We ran DFT (PBEsol) on Au₂Pb₃ [P6₃/mmc, hexagonal] ((0001)-plane biaxial strain: +1%) and found that its V/N is 26.4 Å³ per atom.
We ran SCAN+rVV10 on SnTe₂ [P6₃mc, hexagonal] (remark: doubtful: it relaxed to a cell whose proportions differ from the given one's by over 8%) and found that its V/N is 30.7 Å³ per atom.
We ran PET-MAD-S 1.6 (machine-learned potential) on MgLi2SiS4 [I-42m] and found that its V/N is 20.0 Å³ per atom.
We ran DFT (r2SCAN) on Sr2AlGaSn2H2 [P3m1] and found that its V/N is 22.3 Å³ per atom.
When Ca3Ag2AsP3 [Cm] is calculated with hybrid DFT (HSE06), the V/N is 21.8 Å³ per atom.
We ran PET-OMat-S (machine-learned potential) on BaLaGe₂ [Cmcm, orthorhombic] and found that its V/N is 30.5 Å³ per atom.
When Mg₄Rh₂NiAu [R3̄m, rhombohedral] is calculated with DFT (r2SCAN), the V/N is 14.9 Å³ per atom.
When MoAsP [Pca2₁, orthorhombic] ((001)-plane biaxial strain: +2%) is calculated with DFT (PBEsol), the V/N is 15.9 Å³ per atom.